First-principles data

[r2SCAN meta-GGA] BeTe (F-43m, no. 216), [001] axis strained uniaxially by +0.75%: volume = 22.8 Å³/atom
[r2SCAN meta-GGA] Cu2AgPS4 (Pmn2_1, no. 31), -0.8% equibiaxial strain in (001): volume = 18.3 Å³/atom
[LAK] AlInTlAgF6 (F-43m, no. 216): volume = 15.7 Å³/atom
[B3LYP] ZnK2GeCl6 (R3, no. 146), +3% equibiaxial strain in (10-10): volume = 36.8 Å³/atom
[rev-vdW-DF2] ThK2Br6 (P-31m, no. 162), [11-20] axis strained uniaxially by +2%: volume = 39.8 Å³/atom
[r2SCAN meta-GGA] Ba2AgBr5 (C2/c, no. 15): volume = 33.1 Å³/atom
[r2SCAN meta-GGA] Al3GaBP5 (R3m, no. 160): volume = 18.8 Å³/atom
[r2SCAN meta-GGA] GaAlBi2O6 (Cm, no. 8): volume = 12.5 Å³/atom